At the rev-vdW-DF2//r²SCAN+rVV10 level, the etch step (*N)3SiF + CHF3(g) → (*N)2SiF2 + *N(CHF2) (CHF3 breaking the Si-N back bond) on a-Si3N4 (4.3 F nm⁻², 4.3 NH nm⁻²) (reacting Si: initial d(Si-F) = 1.58 Å, d(Si-N) = 1.73, 1.77, 1.80 Å, 1.73 Å bond broken, 1.16 nm² supercell) (remark: r2SCAN+rVV10 missed its lab check on barriers; a lower path may exist; its edge-sharing tetrahedra may be unusually reactive; one patch of a glass that a learned potential made; one site of one small amorphous model; the surface is metastable, as it has a lower form) shows an activation barrier (from the adsorbed state) of 2.93 eV, a transition-state energy (relative to the separated reactants) of 2.65 eV, a reverse barrier of 1.94 eV and an overall barrier (largest rise from any state to a later one) of 2.93 eV. According to scalar-relativistic CCSD(T), an isolated pair of neutral P and Kr atoms (lowest electronic state found, relative to the separate atoms) (remark: not checked against measurements) has an interaction energy (3 Å apart) of 0.287 eV, an interaction energy (3.25 Å apart) of 0.119 eV and an interaction energy (3.5 Å apart) of 0.041 eV. At the r²SCAN+rVV10 level, the etch step CHF3(g) → CF2 (near the surface, with no covalent bond to it) + F (on 1 Sn) + H (on 1 O) (CHF3 breaking its C-F bond) on pristine (110) facet of rutile-phase SnO2 (simulation box with 1.29 nm² in-plane area) (remark: not checked against measurements; sensitive to the slab's thickness) shows an adsorption energy before reaction (negative if bound) of -0.79 eV. At the r2SCAN meta-GGA level, wz-GaN:Sr,Si with 8.33% Sr and 8.33% Si as percentages of all cation sites (zero stress, one Ga40Sr4Si4N48 special quasirandom structure (SQS)) (remark: not checked against measurements) shows a longitudinal sound speed along c at open circuit of 7.53 km/s. According to rev-vdW-DF2, the surface step Al(CH3)3* + TiCl4* → Al(CH3)3Cl* + TiCl3* on the aluminum-terminated (110) face of Al3Ti (remark: this method missed its lab check; further bonds break past the saddle) has an activation barrier from the separately adsorbed reactants of 1.45 eV. At the HISS level, a peroxide-type STH defect (q = +2) in a-InGaZnO (In/Ga/Zn = 2/1/3) (on atoms within a few Å of an O site at the top of the valence band, originally bonded to Zn at 1.89 Å, Zn at 1.92 Å, Zn at 1.96 Å, In at 2.11 Å, Fermi level at the conduction band minimum, against the perfect film) (remark: a learned potential made the glass; not checked against measurements, and a related check on crystals missed; one site in one model) shows a formation energy (charge +2) of 3.22 eV. At the r²SCAN-D4/SMD//B3LYP-D4 with 12 explicit outer waters level, the protolytic equilibrium [Si(C2HO4)(OH)3(H2O)] ⇌ H⁺ + [Si(C2O4)(OH)3]⁻ + H2O in aqueous medium (ligand, in any protonation state: oxalate) (remark: the same calculation in ωB97M-V/SMD missed its lab check; the method's mean absolute error on like measurements is 2.6 log units) shows a pKa at 25 °C of -2.4. At the r²SCAN with semicore states level, an O atom (bonded to 2 Ga and 2 Zn at 1.89 to 2.10 Å) in InGaZnO4 (amorphous, low density, 5.24 g/cm³) (defect-free, melt-quenched sample 2) (remark: such values missed their lab check; a learned potential made the glass) shows a quadrupole coupling C_Q of ¹⁷O of -3.04 MHz. At the r²SCAN + Landauer transport level, the twin boundary in MoP (WC-type, twin plane (40-41)) (remark: this method missed its lab check on pure metals' clean boundaries; may not be converged) shows a specific resistance of 3.51 fΩ m², a mean electron reflection probability of 68.1 % and a Landauer conductance per area of 0.1940 ×10¹⁵ S/m². According to ωB97M-V/SMD//B3LYP-D4 with no outer waters, [RuO(O2)(OH)3]- in aqueous media (trigonal bipyramidal, triplet, ligand bound by 1 O; ligand, in any protonation state: peroxide) (remark: a ligand is largely a radical, so the oxidation state is only formal) has a HOMO energy of -8.829 eV, a LUMO energy (may be a diffuse state) of -0.733 eV, a continuum solvation energy of -247.4 kJ/mol and a dipole moment (about the center of mass) of 2.78 D. At the r²SCAN on r²SCAN+rVV10 geometries level, a surface W atom (bonded to 10 W, and to 2 C of the adsorbate; 0.2 Å above the adsorbate-free surface's top heavy atom) beside reacted tricarbonyl(2,3-dimethylbutadiene)ruthenium (split into C8H10O2Ru (on W) and CO (on W)) on clean W(110) (surface coverage 0.88 nm⁻²) (remark: other products may be lower) shows a Bader charge of W (ground state) of 0.55 e and a Bader charge of W (with the core hole, counting its charge) of -0.03 e. At the rev-vdW-DF2 level, CH2 adsorbed on CH3-precovered Rh(111) with 7.9 CH3 per nm² (slab area 1.01 × 10⁻¹⁴ cm² per cell) (remark: the layer rearranges into a higher form than its reference, and a lower one may exist; the search may have missed a lower arrangement of the layer) shows a net Bader charge on the adsorbate of -0.27 e, a work function change on adsorption of 0.10 eV and a highest harmonic wavenumber of the adsorbate of 2906 cm-1. At the HSE06 on r²SCAN+rVV10 geometries level, 3L-WSe2 with AbA/BaB/AbA stacking order (site order: bottom to top, uppercase = anion) (remark: not checked against measurements) shows a share of the conduction band minimum on layer 2 from the bottom of 49 % and a share of the conduction band minimum on layer 3 from the bottom of 25 %. According to r2SCAN meta-GGA, P at the Σ5 [001] symmetric tilt grain boundary with (310) boundary plane in fcc Cu (Cu-site substitution, solute areal density 2.47 nm⁻²) has a shortest P-Cu distance of 2.24 Å, a Bader charge of the P solute of -0.56 e and an expansion normal to the boundary, relative to the clean one of -0.01 Å. According to CCSD(T)//PBE0-D3(BJ), the gas-phase reaction SiH3(NEt2) + HF → SiH3F + HNEt2 (remark: not checked against measurements; the barrier from the reactants' complex may be much higher) has an activation enthalpy at 298 K (one step, from separated reactants) of 12.2 kJ/mol. According to transition-state theory on optB88-vdW//r²SCAN+rVV10, Mo(C6H6)2 adsorbed on a full inhibitor layer of butanethiol (bound by BuSH → C4H9S* + ½ H2; 5.9 per nm²), less one molecule per cell, on clean Mo(110) (1.54 nm² slab cell, gas phase at 10 Pa) (remark: not checked against measurements; a structure isn't fully relaxed; with estimated vibrations) has a log10 of the equilibrium fractional coverage by the intact molecule, ignoring reactions (250 °C) of -6.1. At the HSE06-D3(BJ)//r²SCAN+rVV10 level, the reaction O-MoCl2(OH)2* + H2O → O-MoCl(OH)3* + HCl (co-reactant's ligand exchange; following O-H* + MoCl5 → O-MoCl4* + HCl and then O-MoCl4* + H2O → O-MoCl3(OH)* + HCl and then O-MoCl3(OH)* + H2O → O-MoCl2(OH)2* + HCl; the grafted Mo is bonded to one O of the surface) on α-cristobalite SiO2(101) with 4.9 Q3 silanols (single Si-OH) per nm² (slab model with a 1.63 nm² lateral cell) (remark: not checked against measurements; other bonds change too) shows a reaction energy (from the separated reactants to the separated products) of 0.28 eV, a reaction energy (from the separated reactants to the adsorbed products, before desorption) of -0.13 eV and a desorption energy of the gaseous product of 0.41 eV. At the DFT-LDA level, TiO2:W,N (rutile, 1 W_Ti + 2 N_O in 8 f.u.) (lowest-energy arrangement identified, zero stress, space group Cm (No. 8), axes of the ideal rutile cell with a ≤ b) (remark: not checked against measurements) shows a lattice constant a of 4.586 Å, a lattice constant b of 4.586 Å, a lattice constant c of 2.936 Å, a volume per formula unit of 30.87 Å³ and a largest deviation of a cell angle from 90° of 0.6 degrees. According to ωB97M-V/SMD//B3LYP-D4, Si(OSiH3)2(CH3)–OSiH3 + HCl (aqueous Si–O cleavage, low-k organosilicate cluster model) (microsolvated by 3 additional H2O, c(preassociated etchant) = 1 mol/L, direct path without an adduct) (remark: this method missed its lab check) has a Gibbs energy of the reactant complex relative to the separated reactants (25 °C) of 34.9 kJ/mol, a Gibbs energy of the transition state relative to the separated reactants (Si-Cl forms, Si-O breaks and 2 H transfers, 25 °C) of 88.5 kJ/mol and a Gibbs energy of the product complex relative to the separated reactants (25 °C) of 67.0 kJ/mol. According to ωB97X-D3(BJ), gaseous NFBr2⁻ (doublet, much stretched, anion of: dibromofluoroamine) has a harmonic wavenumber (mode 1 of 6 in ascending order) of 62 cm-1, a harmonic wavenumber (mode 2 of 6 in ascending order) of 83 cm-1, a harmonic wavenumber (mode 3 of 6 in ascending order) of 181 cm-1, a harmonic wavenumber (mode 4 of 6 in ascending order) of 333 cm-1, a harmonic wavenumber (mode 5 of 6 in ascending order) of 643 cm-1 and a harmonic wavenumber (mode 6 of 6 in ascending order) of 936 cm-1. At the ωB97M-V/SMD//B3LYP-D4 level, the aqueous cleavage of the B-N bond of B(NH2)(OH)-NHB(NH2)2 (a cluster model of boron nitride) by acid hydrolysis with H3O⁺ (3 additional explicit water molecules, 1 M etchant, associative mechanism) (remark: this method missed its lab check; the change with temperature is unreliable; probably overstates the barrier, as another protonated group would leave first) shows a Gibbs energy barrier at 80 °C (largest rise from the reactants or any minimum reached first) of 47.3 kJ/mol, a log10 of the Eyring rate per bond in s⁻¹ (80 °C, 1 mol/L of etchant) of 5.9, a Gibbs energy barrier at 160 °C (largest rise from the reactants or any minimum reached first) of 49.7 kJ/mol and a log10 of the Eyring rate per bond in s⁻¹ (160 °C, 1 mol/L of etchant) of 7.0. According to PBEsol ΔSCF on r²SCAN+rVV10 geometries, an N atom (bonded to 2 C and Si, and to Zr of the surface; one of 2 alike) of intact adsorbed SiMe2(NMe2)2 on clean m-ZrO2(-111) (surface coverage 0.75 nm⁻²) (remark: not checked against measurements) has a core-level N 1s binding-energy shift (relative to N bonded to 2 C and Si in gaseous SiMe2(NMe2)2) of 0.79 eV. According to DFT (PBEsol), diffusion of oxygen-site nitrogen via oxygen vacancies in HfO2 (hafnium oxide) [Pca2_1] (path: the lowest for long-range travel along one line, charge -1) (remark: a change of spin could lower the barrier; a rival form or path lies close; not checked against measurements) has a lowest principal value of the saddle's elastic dipole less the ground state's orientation average (positive if it expands the crystal) of -4.4 eV, a middle principal value of the saddle's elastic dipole less the ground state's orientation average (positive if it expands the crystal) of 0.9 eV and a highest principal value of the saddle's elastic dipole less the ground state's orientation average (positive if it expands the crystal) of 12.8 eV. According to r²SCAN+rVV10, O adsorbed on clean RuAl(110), coverage 12.0 nm⁻² (periodic surface cell, 1.00 nm² in area) (remark: a rebuilt layer, which a real surface needn't reach; from a provisional projection; r2SCAN+rVV10's magnetism here may be an artefact; this coverage is unstable against its neighbours, or a lower structure was missed) has a mean O-Al ICOHP (added O bonded to 2 Al and 1 Ru) of -6.79 eV, a mean O-Al bond order ICOBI (added O bonded to 2 Al and 1 Ru) of 0.67, a mean O-Ru ICOHP (added O bonded to 2 Al and 1 Ru) of -1.57 eV and a mean O-Ru bond order ICOBI (added O bonded to 2 Al and 1 Ru) of 0.25. At the HSE06 hybrid DFT level, an O atom (bonded to 3 Hf at 2.13 to 2.20 Å and 1 In at 2.27 Å; 2.3 Å into the amorphous HfO2 from the interface) in a stack of HfO2/In-terminated InP(001) (remark: one small model of the interface) shows an intrinsic-atomic-orbital (IAO) charge of O (ground state) of -0.79 e. At the PW6B95-D3(BJ)//ωB97X-D3(BJ) level, the reactant complex of the gas-phase reaction Hf(CH3O)(MeCp)2(CH3) + SiH3NHSiH3 → Hf(N(SiH3)2)(MeCp)2(CH3) + CH3OH (singlet; second reactant: a molecular model of an imide bridge; surface modeled: silicon nitride) (remark: not checked against measurements) shows an enthalpy at 298 K relative to the separated reactants of -31.8 kJ/mol. At the HSE06 (relaxed in HSE06) level, an H2O impurity (one molecule, intact or as two OH) in amorphous 1:3:6 In-Ga-Zn oxide (at a site beside a void where it rests at charge 0 as two hydroxyls, with O bonded to Zn at 1.93 Å, Zn at 1.93 Å, and O bonded to Ga at 1.86 Å, Zn at 1.92 Å) (remark: a learned potential made the glass; not checked against measurements, and a related check on crystals missed; one site in one model; includes a lasting rearrangement of the glass) shows an energy as two hydroxyls less that as the whole molecule of -0.62 eV. At the r²SCAN+rVV10//rev-vdW-DF2 level, CH2N(CH2)NH2 adsorbed on the Ir(111) surface (remark: the same calculation in rev-vdW-DF2 missed its lab check) shows a formation energy (against CH4(g), NH3(g) and H2(g)) of 2.01 eV. At the PBEsol on r²SCAN geometries level, interstitial Mg in amorphous GeO2 (EF = Eg/2 above the VBM) (remark: not checked against measurements; a learned potential made the glass) shows a most stable charge state of 2 e. According to r²SCAN+rVV10, CH4 adsorbed on hydroxylated wurtzite ZnO(10-10), with 3.0 terminal OH, 3.0 bridging OH and 3.0 H2O per nm² (coverage 0.75 per nm², intact) (remark: not checked against measurements) has an adsorption energy (negative if bound) of -0.22 eV. According to rev-vdW-DF2, the reaction Ti(N(CH3)2)* → Ti(CH3NCH2)* + H* on Si/Ti-terminated Ti5Si3(0001) (remark: this method puts whole depositions too far uphill; the program warned about an electronic state) has a reaction energy (each species adsorbed separately) of -1.59 eV. At the transition-state theory on RPBE//r²SCAN+rVV10 level, the reaction SiCl2(g) + H* → SiHCl2* (insertion in a surface bond) at a surface Si atom on hydrogen-terminated Si(001)-2×1 surface with one phosphorus atom just beneath the reaction site (slab model with a 2.36 nm² lateral cell) (remark: not checked against measurements; a barrierless path may exist; its electronic state is in doubt; other bonds change too) shows a log10 of the rate of crossing the barrier in s⁻¹ (from the gas at 1 Torr, per free site, 400 °C) of 0.4, a log10 of the rate of crossing the barrier in s⁻¹ (from the gas at 1 Torr, per free site, 600 °C) of 0.7, a log10 of the rate of crossing the barrier in s⁻¹ (from the gas at 1 Torr, per free site, 800 °C) of 1.0 and a log10 of the rate of crossing the barrier in s⁻¹ (from the gas at 1 Torr, per free site, 1000 °C) of 1.2.